Calculated properties

When CrTaC2(110) surface in P4/mmm (slab thickness = 8.6 Å) is calculated with PBEsol+DMFT, the largest screened d-shell local moment in the paramagnetic phase is 1.187 μB, the maximum instantaneous local moment of a d shell is 2.220 μB and the quasiparticle mass renormalization is 1.890.
When inverse Heusler Fe2CoGe is calculated with PBEsol+DMFT, the largest screened d-shell local moment in the paramagnetic phase is 2.459 μB and the maximum instantaneous local moment of a d shell is 2.684 μB.
When LaScNiP2 in P63mc is calculated with PBEsol+DMFT, the largest screened d-shell local moment in the paramagnetic phase is 0.015 μB, the maximum instantaneous local moment of a d shell is 1.001 μB and the quasiparticle mass renormalization is 1.116.
We ran PBEsol+DMFT on Mn3NiSe6 in R-3 and found that its largest screened d-shell local moment in the paramagnetic phase is 3.130 μB and its maximum instantaneous local moment of a d shell is 3.386 μB.
We ran PBEsol+DMFT on ordered Ta3.5Nb0.5N3 in C2/m and found that its largest screened d-shell local moment in the paramagnetic phase is 0.070 μB, its maximum instantaneous local moment of a d shell is 1.631 μB and its quasiparticle mass renormalization is 1.011.
We ran PBEsol+DMFT on Mn2TiS4(010) surface in Cm (slab thickness = 4.8 Å) and found that its largest screened d-shell local moment in the paramagnetic phase is 3.177 μB and its maximum instantaneous local moment of a d shell is 3.420 μB.
We ran PBEsol+DMFT on a neutral nickel-on-palladium antisite defect (Ni_Pd) in TiPdNiSn in F-43m (simulation box of 32 atoms) and found that its largest screened d-shell local moment in the paramagnetic phase is 0.157 μB and its maximum instantaneous local moment of a d shell is 1.633 μB.
When Ta2NiSi2 in C2/m is calculated with PBEsol+DMFT, the largest screened d-shell local moment in the paramagnetic phase is 0.016 μB, the maximum instantaneous local moment of a d shell is 0.966 μB and the quasiparticle mass renormalization is 1.035.
When the (11-20) surface of BaCuTeO6 in P312 (7.7 Å film) is calculated with PBEsol+DMFT, the largest screened d-shell local moment in the paramagnetic phase is 0.023 μB, the maximum instantaneous local moment of a d shell is 0.827 μB and the quasiparticle mass renormalization is 1.006.
When LaCoIrGe2(100) surface in I-4m2 (slab thickness = 4.1 Å) is calculated with PBEsol+DMFT, the largest screened d-shell local moment in the paramagnetic phase is 0.432 μB, the maximum instantaneous local moment of a d shell is 1.471 μB and the quasiparticle mass renormalization is 1.365.
When substitutional chromium on the niobium site (Cr_Nb) in L12 NbRu3 (1 out of 8) is calculated with PBEsol+DMFT, the largest screened d-shell local moment in the paramagnetic phase is 0.302 μB and the maximum instantaneous local moment of a d shell is 2.107 μB.
We ran PBEsol+DMFT on substitutional rhenium on the manganese site (Re_Mn) in Heusler MnCu2In (1 out of 8) and found that its largest screened d-shell local moment in the paramagnetic phase is 3.617 μB and its maximum instantaneous local moment of a d shell is 3.730 μB.